Computed values

Compound & Space group & System & Theory & Remark & Result \\
\hline
cubic ZrRuFeSn & F-43m & +2.4% uniaxial strain along [110] & r²SCAN & - & volume 16 Å³ per atom \\
orthorhombic Al3P2As & Imm2 & at 3 GPa & HSE & - & computed band gap 2.1 eV \\
half-Heusler ScAuPb & - & - & PET-MAD-S 1.6 (machine-learned potential) & without LO-TO splitting & highest zone-center phonon 185 cm⁻¹ \\
tetragonal Zr2Ti2BiSb & I4mm & - & vdW-DF3-opt1 & - & formation energy -0.5 eV per atom \\
monoclinic C2F4 & P21/c & at 4 GPa & PBEsol+D3(BJ) & - & volume 10 Å³ per atom \\
Zr2VIn3 & R-3m & on the lattice of Zr2VAl3 & PET-OMat-S (machine-learned potential) & - & lowest optical phonon at the zone centre (negative if imaginary) 30.99 cm⁻¹ \\
rhombohedral Nb2GaP & R-3m & - & PET-MAD-S 1.6 (machine-learned potential) & - & elastic constant C44 72.00 GPa; Poisson's ratio (Hill average) 0.339; longitudinal speed of sound in a polycrystal 5.251 km/s; transverse speed of sound in a polycrystal 2.590 km/s; elastic Debye temperature 336.8 K \\
monoclinic TlTeO3F & P21/m & - & r²SCAN & - & mean electronic relative permittivity 3.981; long-wavelength refractive index (mean over directions) 1.995 \\